Computed values

amorphous SiO₂ film surface with an areal OH density of 4.1/nm², MoCl5 adsorbed on a full inhibitor layer of benzoic acid (bound by PhCOOH + OH* → C7H5O2* + H2O; 3.4 per nm²), less one molecule per cell,, 1.45 nm² cell by transition-state theory on optB88-vdW//r2SCAN+rVV10 (remark: not checked against measurements; one patch of a glass that a learned potential made; the slab has a lower form; with estimated vibrations) -> Arrhenius activation energy for molecular desorption (400 °C) 1.47 eV, common logarithm of k_des in s⁻¹ for the molecularly adsorbed species leaving intact at 250 °C 4.3, common logarithm of k_des in s⁻¹ for the molecularly adsorbed species leaving intact at 400 °C 7.5, common logarithm of k_des in s⁻¹ for the molecularly adsorbed species leaving intact at 550 °C 9.4
amorphous Ta2O5 with 4.7 OH per nm², carrying the product of O-H* + Mo(NMe2)4 → O-Mo(NMe2)3* + HNMe2 (with further changes of bonds), H2 adsorbed, 1.27 nm² cell by transition-state theory on rev-vdW-DF2//r2SCAN+rVV10 (remark: not checked against measurements; one patch of a glass that a learned potential made; the precursor's own reaction is doubtful; the slab has a lower form) -> Arrhenius activation energy for molecular desorption (250 °C) 0.05 eV, common logarithm of k_des in s⁻¹ for the molecularly adsorbed species leaving intact at 150 °C 12.8, common logarithm of k_des in s⁻¹ for the molecularly adsorbed species leaving intact at 250 °C 13.0, common logarithm of k_des in s⁻¹ for the molecularly adsorbed species leaving intact at 350 °C 13.0, common logarithm of k_des in s⁻¹ for the molecularly adsorbed species leaving intact at 450 °C 13.1
Ru (0001), bare, bis(ethylcyclopentadienyl)ruthenium adsorbed on a full inhibitor layer of butyltrihydroxysilane (bound by Si(nBu)(OH)3 → SiC4H11O3* + ½ H2; 5.1 per nm²), 1.57 nm² cell by transition-state theory on r2SCAN+rVV10 (remark: not checked against measurements; with estimated vibrations) -> Arrhenius activation energy for molecular desorption (250 °C) 0.58 eV, log10(ν_des / s⁻¹) for desorption of the intact molecule at 250 °C 18.2, common logarithm of k_des in s⁻¹ for the molecularly adsorbed species leaving intact at 150 °C 11.3, common logarithm of k_des in s⁻¹ for the molecularly adsorbed species leaving intact at 250 °C 12.6
bare Pt(111), H2O adsorbed on a full inhibitor layer of acetylacetone (enol) (bound by Hacac → C5H7O2* + ½ H2; 2.4 per nm²), 1.67 nm² cell by transition-state theory on optB88-vdW//r2SCAN+rVV10 (remark: r2SCAN+rVV10 missed its lab check on layers' densities and losses) -> Arrhenius activation energy for molecular desorption (250 °C) 0.29 eV, common logarithm of k_des in s⁻¹ for the molecularly adsorbed species leaving intact at 150 °C 12.0, common logarithm of k_des in s⁻¹ for the molecularly adsorbed species leaving intact at 250 °C 12.7, common logarithm of k_des in s⁻¹ for the molecularly adsorbed species leaving intact at 350 °C 13.1
hydroxylated (0001) surface of wurtzite ZnO with 5.6 bridging OH groups per nm², MoCl5 adsorbed on a full inhibitor layer of aniline (bound by aniline + OH* → C6H6N* + H2O; 4.9 per nm²), less one molecule per cell,, 1.44 nm² cell by transition-state theory on r2SCAN+rVV10 (remark: not checked against measurements; the adsorbed precursor is ionized, so this holds only at about one per cell; the polar slab has an unscreened field; with estimated vibrations) -> Arrhenius activation energy for molecular desorption (400 °C) 0.82 eV, log10(ν_des / s⁻¹) for desorption of the intact molecule at 400 °C 16.5, common logarithm of k_des in s⁻¹ for the molecularly adsorbed species leaving intact at 250 °C 8.6, common logarithm of k_des in s⁻¹ for the molecularly adsorbed species leaving intact at 400 °C 10.4, common logarithm of k_des in s⁻¹ for the molecularly adsorbed species leaving intact at 550 °C 11.5
bare W(110), WOCl4 adsorbed on a full inhibitor layer of butanethiol (bound by BuSH → C4H9S* + ½ H2; 6.1 per nm²), 1.48 nm² cell by transition-state theory on optB88-vdW//r2SCAN+rVV10 (remark: not checked against measurements; the adsorbed precursor is ionized, so this holds only at about one per cell; with estimated vibrations) -> Arrhenius activation energy for molecular desorption (400 °C) 1.30 eV, common logarithm of k_des in s⁻¹ for the molecularly adsorbed species leaving intact at 250 °C 4.1, common logarithm of k_des in s⁻¹ for the molecularly adsorbed species leaving intact at 400 °C 7.0, common logarithm of k_des in s⁻¹ for the molecularly adsorbed species leaving intact at 550 °C 8.7
amorphous HfO₂ film surface with an areal OH density of 6.7/nm², (cyclopentadienyl)tris(dimethylamido)zirconium adsorbed on a full inhibitor layer of butanethiol (bound by BuSH + OH* → C4H9S* + H2O; 3.3 per nm²), less one molecule per cell,, 1.19 nm² cell by transition-state theory on HSE06-D3(BJ)//r2SCAN+rVV10 (remark: not checked against measurements; one patch of a glass that a learned potential made; with estimated vibrations) -> Arrhenius activation energy for molecular desorption (250 °C) 0.96 eV, common logarithm of k_des in s⁻¹ for the molecularly adsorbed species leaving intact at 150 °C 7.5, common logarithm of k_des in s⁻¹ for the molecularly adsorbed species leaving intact at 250 °C 9.8, common logarithm of k_des in s⁻¹ for the molecularly adsorbed species leaving intact at 350 °C 11.2
pristine (100) surface of TiN, tricarbonyl(1,3-cyclohexadiene)ruthenium adsorbed on a full inhibitor layer of ethanol (bound by EtOH → C2H5O* + ½ H2; 6.7 per nm²), less one molecule per cell,, 1.78 nm² cell by transition-state theory on r2SCAN+rVV10 (remark: not checked against measurements; with estimated vibrations) -> Arrhenius activation energy for molecular desorption (250 °C) 0.60 eV, log10(ν_des / s⁻¹) for desorption of the intact molecule at 250 °C 18.1, common logarithm of k_des in s⁻¹ for the molecularly adsorbed species leaving intact at 150 °C 10.9, common logarithm of k_des in s⁻¹ for the molecularly adsorbed species leaving intact at 250 °C 12.3
pristine (110) surface of NiAl, MoCl5 adsorbed on a full inhibitor layer of butanethiol (bound by BuSH → C4H9S* + ½ H2; 6.5 per nm²), 0.92 nm² cell by transition-state theory on rev-vdW-DF2//r2SCAN+rVV10 (remark: not checked against measurements; the adsorbed precursor is ionized, so this holds only at about one per cell; with estimated vibrations) -> Arrhenius activation energy for molecular desorption (400 °C) 0.90 eV, common logarithm of k_des in s⁻¹ for the molecularly adsorbed species leaving intact at 250 °C 8.2, common logarithm of k_des in s⁻¹ for the molecularly adsorbed species leaving intact at 400 °C 10.1, common logarithm of k_des in s⁻¹ for the molecularly adsorbed species leaving intact at 550 °C 11.3
hydroxylated hexagonal La2O3(0001), with 10.0 OH per nm², tetrakis(dimethylamido)hafnium adsorbed, 1.20 nm² cell by transition-state theory on ωB97M-V//r2SCAN+rVV10 (remark: not checked against measurements; includes a rearrangement of the surface; the slab has a lower form; the surface has many forms, and lower ones may exist) -> Arrhenius activation energy for molecular desorption (250 °C) 2.06 eV, common logarithm of k_des in s⁻¹ for the molecularly adsorbed species leaving intact at 150 °C 0.3, common logarithm of k_des in s⁻¹ for the molecularly adsorbed species leaving intact at 250 °C 5.0, common logarithm of k_des in s⁻¹ for the molecularly adsorbed species leaving intact at 350 °C 8.2, common logarithm of k_des in s⁻¹ for the molecularly adsorbed species leaving intact at 450 °C 10.4
Si₀.₅Ge₀.₅(100) carrying OH on the Si and H on the Ge of each dimer, alternately on either side of the row, HfCl4 adsorbed, 1.22 nm² cell by transition-state theory on HSE06-D3(BJ)//r2SCAN+rVV10 (remark: not checked against measurements; one random arrangement of the alloy) -> Arrhenius activation energy for molecular desorption (250 °C) 1.25 eV, common logarithm of k_des in s⁻¹ for the molecularly adsorbed species leaving intact at 150 °C 2.2, common logarithm of k_des in s⁻¹ for the molecularly adsorbed species leaving intact at 250 °C 5.1, common logarithm of k_des in s⁻¹ for the molecularly adsorbed species leaving intact at 350 °C 7.0, common logarithm of k_des in s⁻¹ for the molecularly adsorbed species leaving intact at 450 °C 8.4
disordered RuO₂ on Ru(0001) with an OH density of 3.8 nm⁻² (ruthenium native-oxide model), bis(ethylcyclopentadienyl)ruthenium adsorbed on a full inhibitor layer of pyridine (bound by pyridine → pyridine*; 1.9 per nm²), 1.57 nm² cell by transition-state theory on rev-vdW-DF2//r2SCAN+rVV10 (remark: not checked against measurements; its electronic state is in doubt; one patch of a glass that a learned potential made; the reference layer relaxed to a lower form; with estimated vibrations) -> Arrhenius activation energy for molecular desorption (250 °C) 0.84 eV, common logarithm of k_des in s⁻¹ for the molecularly adsorbed species leaving intact at 150 °C 8.3, common logarithm of k_des in s⁻¹ for the molecularly adsorbed species leaving intact at 250 °C 10.2, common logarithm of k_des in s⁻¹ for the molecularly adsorbed species leaving intact at 350 °C 11.5
theta-TaN(0001), NH-terminated, with NH filling all sites of the next N layer, MoO2Cl2 adsorbed, 0.89 nm² cell by transition-state theory on r2SCAN+rVV10 (remark: not checked against measurements; crowded by its periodic images; the adsorbed molecule is an ion) -> Arrhenius activation energy for molecular desorption (250 °C) 0.88 eV, log10(ν_des / s⁻¹) for desorption of the intact molecule at 250 °C 16.0, common logarithm of k_des in s⁻¹ for the molecularly adsorbed species leaving intact at 150 °C 5.5, common logarithm of k_des in s⁻¹ for the molecularly adsorbed species leaving intact at 250 °C 7.5, common logarithm of k_des in s⁻¹ for the molecularly adsorbed species leaving intact at 350 °C 8.9, common logarithm of k_des in s⁻¹ for the molecularly adsorbed species leaving intact at 450 °C 9.8
Si(100)-2×1 fully covered by H–Si–Si–NH₂ dimers with the same orientation along the row, bis(ethylcyclopentadienyl)ruthenium adsorbed on a full inhibitor layer of butanethiol (bound by BuSH + NH2* → C4H9S* + NH3; 3.4 per nm²), less one molecule per cell,, 1.18 nm² cell by transition-state theory on r2SCAN+rVV10 (remark: not checked against measurements; crowded by its periodic images; with estimated vibrations) -> Arrhenius activation energy for molecular desorption (250 °C) 0.98 eV, log10(ν_des / s⁻¹) for desorption of the intact molecule at 250 °C 18.2, common logarithm of k_des in s⁻¹ for the molecularly adsorbed species leaving intact at 150 °C 6.5, common logarithm of k_des in s⁻¹ for the molecularly adsorbed species leaving intact at 250 °C 8.8, common logarithm of k_des in s⁻¹ for the molecularly adsorbed species leaving intact at 350 °C 10.3
Mo native oxide, modeled as a-MoO₃ with 4.1 OH/nm², tricarbonyl(trimethylenemethane)ruthenium adsorbed on a full inhibitor layer of ethanol (bound by EtOH + OH* → C2H5O* + H2O; 3.4 per nm²), less one molecule per cell,, 1.46 nm² cell by transition-state theory on r2SCAN+rVV10 (remark: not checked against measurements; one patch of a glass that a learned potential made; with estimated vibrations) -> Arrhenius activation energy for molecular desorption (250 °C) 0.54 eV, log10(ν_des / s⁻¹) for desorption of the intact molecule at 250 °C 17.6, common logarithm of k_des in s⁻¹ for the molecularly adsorbed species leaving intact at 150 °C 11.1, common logarithm of k_des in s⁻¹ for the molecularly adsorbed species leaving intact at 250 °C 12.3
amorphous WO₃ slab with a surface OH density of 4.1 per nm², modeling the native oxide on tungsten, MoCl5 adsorbed on a full inhibitor layer of 3-hexyne (bound by hexyne + H* → C6H11*; 2.7 per nm²), 1.46 nm² cell by transition-state theory on HSE06-D3(BJ)//r2SCAN+rVV10 (remark: not checked against measurements; one patch of a glass that a learned potential made; with estimated vibrations) -> Arrhenius activation energy for molecular desorption (400 °C) 0.72 eV, common logarithm of k_des in s⁻¹ for the molecularly adsorbed species leaving intact at 250 °C 9.6, common logarithm of k_des in s⁻¹ for the molecularly adsorbed species leaving intact at 400 °C 11.2, common logarithm of k_des in s⁻¹ for the molecularly adsorbed species leaving intact at 550 °C 12.1
Rh (111), bare, MoCl5 adsorbed on a full inhibitor layer of (dimethylamino)trimethylsilane (bound by SiMe3(NMe2) → SiC5H14N* + ½ H2; 2.0 per nm²), 0.99 nm² cell by transition-state theory on rev-vdW-DF2//r2SCAN+rVV10 (remark: not checked against measurements; its electronic state is in doubt; r2SCAN+rVV10's magnetism here may be an artefact; the inhibitors move aside, over an unknown barrier; with estimated vibrations) -> Arrhenius activation energy for molecular desorption (400 °C) 3.41 eV, common logarithm of k_des in s⁻¹ for the molecularly adsorbed species leaving intact at 250 °C -14.4, common logarithm of k_des in s⁻¹ for the molecularly adsorbed species leaving intact at 400 °C -7.1, common logarithm of k_des in s⁻¹ for the molecularly adsorbed species leaving intact at 550 °C -2.5
Mo(110) with a (2×1) overlayer of 0.5 ML O in threefold hollow sites, bis(ethylcyclopentadienyl)ruthenium adsorbed on a full inhibitor layer of (dimethylamino)trimethylsilane (bound by SiMe3(NMe2) → SiC3H9* + C2H6N*; 1.1 per nm²), less one molecule per cell,, 1.82 nm² cell by transition-state theory on rev-vdW-DF2//r2SCAN+rVV10 (remark: not checked against measurements; with estimated vibrations) -> Arrhenius activation energy for molecular desorption (250 °C) 0.87 eV, common logarithm of k_des in s⁻¹ for the molecularly adsorbed species leaving intact at 150 °C 7.9, common logarithm of k_des in s⁻¹ for the molecularly adsorbed species leaving intact at 250 °C 9.9, common logarithm of k_des in s⁻¹ for the molecularly adsorbed species leaving intact at 350 °C 11.2
amorphous Al₂O₃ film surface with an areal OH density of 7.2/nm², bis(acetylacetonato)dioxomolybdenum adsorbed on a full inhibitor layer of aniline (bound by aniline + OH* → C6H6N* + H2O; 4.5 per nm²), less one molecule per cell,, 1.11 nm² cell by transition-state theory on r2SCAN+rVV10 (remark: not checked against measurements; crowded by its periodic images; one patch of a glass that a learned potential made; the slab has a lower form; with estimated vibrations) -> Arrhenius activation energy for molecular desorption (250 °C) 0.75 eV, log10(ν_des / s⁻¹) for desorption of the intact molecule at 250 °C 18.6, common logarithm of k_des in s⁻¹ for the molecularly adsorbed species leaving intact at 150 °C 9.7, common logarithm of k_des in s⁻¹ for the molecularly adsorbed species leaving intact at 250 °C 11.4, common logarithm of k_des in s⁻¹ for the molecularly adsorbed species leaving intact at 350 °C 12.5
hydroxylated monoclinic ZrO2(-111), with 4.5 bridging OH per nm², carrying the product of O-H* + Ru(PhEt)(Et-chd) → O-Ru(PhEt)(Et-chd·H)*, H2 adsorbed, 1.33 nm² cell by transition-state theory on optB88-vdW//r2SCAN+rVV10 (remark: not checked against measurements) -> Arrhenius activation energy for molecular desorption (250 °C) 0.13 eV, common logarithm of k_des in s⁻¹ for the molecularly adsorbed species leaving intact at 150 °C 12.3, common logarithm of k_des in s⁻¹ for the molecularly adsorbed species leaving intact at 250 °C 12.6, common logarithm of k_des in s⁻¹ for the molecularly adsorbed species leaving intact at 350 °C 12.8, common logarithm of k_des in s⁻¹ for the molecularly adsorbed species leaving intact at 450 °C 12.9
Cu (111), bare, (cyclopentadienyl)tris(dimethylamido)hafnium adsorbed on a full inhibitor layer of isopropanol (bound by iPrOH → C3H7O* + ½ H2; 3.4 per nm²), less one molecule per cell,, 1.48 nm² cell by transition-state theory on r2SCAN+rVV10 (remark: not checked against measurements; with estimated vibrations) -> Arrhenius activation energy for molecular desorption (250 °C) 0.99 eV, log10(ν_des / s⁻¹) for desorption of the intact molecule at 250 °C 19.1, common logarithm of k_des in s⁻¹ for the molecularly adsorbed species leaving intact at 150 °C 7.3, common logarithm of k_des in s⁻¹ for the molecularly adsorbed species leaving intact at 250 °C 9.6, common logarithm of k_des in s⁻¹ for the molecularly adsorbed species leaving intact at 350 °C 11.1
bare C54-TiSi2(001), H2 adsorbed on a full inhibitor layer of acetic acid (bound by AcOH → C2H3O2* + H*; 3.2 per nm²), 1.57 nm² cell by transition-state theory on optB88-vdW//r2SCAN+rVV10 (remark: r2SCAN+rVV10 missed its lab check on layers' densities and losses; the slab has a lower form) -> Arrhenius activation energy for molecular desorption (250 °C) 0.04 eV, common logarithm of k_des in s⁻¹ for the molecularly adsorbed species leaving intact at 150 °C 12.5, common logarithm of k_des in s⁻¹ for the molecularly adsorbed species leaving intact at 250 °C 12.6, common logarithm of k_des in s⁻¹ for the molecularly adsorbed species leaving intact at 350 °C 12.6, common logarithm of k_des in s⁻¹ for the molecularly adsorbed species leaving intact at 450 °C 12.7
Ge(100)-2×1:H, with a single H on every dimer atom, MoF6 adsorbed, 1.28 nm² cell by transition-state theory on optB88-vdW//r2SCAN+rVV10 (remark: not checked against measurements; an electron probably moves on adsorption) -> Arrhenius activation energy for molecular desorption (250 °C) 0.74 eV, common logarithm of k_des in s⁻¹ for the molecularly adsorbed species leaving intact at 150 °C 5.9, common logarithm of k_des in s⁻¹ for the molecularly adsorbed species leaving intact at 250 °C 7.6, common logarithm of k_des in s⁻¹ for the molecularly adsorbed species leaving intact at 350 °C 8.7, common logarithm of k_des in s⁻¹ for the molecularly adsorbed species leaving intact at 450 °C 9.5
amorphous Si₃N₄ surface with 4.3 NH₂ nm⁻² and 4.3 NH nm⁻², bis(hexafluoroacetylacetonato)copper adsorbed, 2.33 nm² cell by transition-state theory on HSE06-D3(BJ)//r2SCAN+rVV10 (remark: not checked against measurements; a lower, reacted state exists; one patch of a glass that a learned potential made; the slab has a lower form) -> Arrhenius activation energy for molecular desorption (250 °C) 1.51 eV, common logarithm of k_des in s⁻¹ for the molecularly adsorbed species leaving intact at 150 °C 0.9, common logarithm of k_des in s⁻¹ for the molecularly adsorbed species leaving intact at 250 °C 4.3, common logarithm of k_des in s⁻¹ for the molecularly adsorbed species leaving intact at 350 °C 6.7, common logarithm of k_des in s⁻¹ for the molecularly adsorbed species leaving intact at 450 °C 8.3